Simulation summary

We ran HSE12s on the (110) surface of ScNi2Ga (space group Fm-3m) (8.4 Å film) and found that its density of states N(E) averaged over approximately E_F ± 0.2 eV is 0.510 states/eV per atom.

When a (110) slab of tetragonal InTa3 (space group P4/mmm) (12.1 Å film) is calculated with LDA, the density of states N(E) averaged over approximately E_F ± 0.2 eV is 0.757 states/eV per atom.

We ran HSE on a (110) slab of tetragonal AlPt2Mg (space group P4/mmm) (10.2 Å film) and found that its density of states N(E) averaged over approximately E_F ± 0.2 eV is 0.317 states/eV per atom.

We ran v2-sregTM on a (110) slab of tetragonal Ag5ZrSc4 (space group P4/mmm) (9.5 Å film) and found that its density of states N(E) averaged over approximately E_F ± 0.2 eV is 1.067 states/eV per atom.

When a (110) slab of tetragonal Ni3PtFe3Mn (space group P4mm) (3.7 Å film) is calculated with WC, the density of states N(E) averaged over approximately E_F ± 0.2 eV is 1.000 states/eV per atom and the maximum spin magnetic moment on a single atom is 4.106 Bohr magnetons.

When hexagonal PdCo (space group P-6m2) is calculated with HSE (remark: doubtful: the cells may be in different spin or electronic states, so their differences needn't come from the stated change), the density of states N(E) averaged over approximately E_F ± 0.2 eV is 0.428 states/eV per atom and the near-E_F spin polarization is -51.00 %.

When a slab model of the (110) surface of Sn2Au3Sb (about 13 Å thick (on the ordered crystal's own axes), with Ge for the outermost Sn) is calculated with GGA-PBEsol (remark: doubtful), the density of states N(E) averaged over approximately E_F ± 0.2 eV is 0.411 states/eV per atom.

We ran TASK on a slab model of the (100) surface of Ir2SrSi2 (about 8 Å thick (on the ordered crystal's own axes), with Ru for the outermost Ir) and found that its density of states N(E) averaged over approximately E_F ± 0.2 eV is 0.431 states/eV per atom.